Computed values

Q: What does r2SCAN (VASP, on a learned potential's structure, cutoff ev: 450, mesh ang: 32, semicore: True) give for the second structural variant of the Σ9(114) W boundary with Cl segregated to the spacious substitutional site?
A: The segregation energy per defect is -2.33 eV.

Task: estimate the HSE06+SOC result for the B-doped a-Pt0.50Si0.50/Si contact (sample 2, dopant on Si site 4 in plane 3, with 4 Si neighbors).
Answer: segregation energy with respect to a bulk site -0.07 eV and electron barrier height shift 0.471 eV